HSE06 predicts that the point defect Cl(O) in orthorhombic disilicon dinitride oxide (Cmc21, No. 36) (remark: this charge state isn't settled) has a distance from the Cl atom to its nearest neighbour, Si (charge -2) of 2.41 Å and a displacement of the Cl atom from the lattice site (charge -2) of 1.87 Å.
HSE06 predicts that the point defect Cl(i) in FeSi-type ruthenium monosilicide has a distance from the Cl atom to its nearest neighbour, Si (charge +1) of 2.08 Å and a distance from the Cl atom to its nearest neighbour, Si (charge 0) of 2.08 Å.
HSE06 gives interstitial Cl in beta-MoSi2 (P6222) a distance from the Cl atom to its nearest neighbour, Si (charge +1) of 2.13 Å and a distance from the Cl atom to its nearest neighbour, Si (charge -1) of 2.06 Å.